{"formula": "Hf₂S₄Se₂Ti", "sg": "P3̄m1", "xc": "r2SCAN+D3(BJ)", "computed widest gap near the Fermi level [eV]": 0.255, "computed gap between filled and empty levels [eV]": 0.255}
{"formula": "Ge₁₃Sn", "sg": "R3m", "xc": "DFT-HSE06", "computed widest gap near the Fermi level [eV]": 0.217, "computed gap between filled and empty levels [eV]": 0.217}
{"formula": "ordered Ga₀.₆Al₀.₄P₀.₂As₀.₈", "sg": "Cm", "xc": "DFT-HSE06", "computed widest gap near the Fermi level [eV]": 1.964, "computed gap between filled and empty levels [eV]": 1.964}
{"formula": "calcite-type ferric borate", "measured": "ordered moment 4.7 μB (for Fe, 77 K)", "xc": "DD-RSH-CAM", "computed widest gap near the Fermi level [eV]": 4.941, "computed gap between filled and empty levels [eV]": 4.941, "largest spin moment on one atom [μB]": 4.434}
{"formula": "In2GaAs2Sb", "sg": "P1", "xc": "DFT-HSE06", "computed widest gap near the Fermi level [eV]": 0.218, "computed gap between filled and empty levels [eV]": 0.218}
{"formula": "titanium(IV) sulfide", "case": "Bi on the Ti site (Bi_Ti) in a sheet, 1 of 12 replaced", "xc": "DFT-HSE06", "computed widest gap near the Fermi level [eV]": 0.831, "computed gap between filled and empty levels [eV]": 0.000}
{"formula": "CuF₆LiSr", "sg": "P312", "case": "Br on the F site (Br_F), 1 of 18 replaced", "xc": "r2SCAN+rVV10", "computed widest gap near the Fermi level [eV]": 4.884, "computed gap between filled and empty levels [eV]": 0.889}
{"formula": "arsenic(V) sulfide", "sg": "Fdd2", "case": "Se on the S site (Se_S) (next to 2 As), 1 of 30 replaced", "measured": "undoped As2S5 (amorphous): optical gap 2.2 eV (optical absorption edge)", "xc": "AM05", "computed widest gap near the Fermi level [eV]": 2.016, "computed gap between filled and empty levels [eV]": 2.016}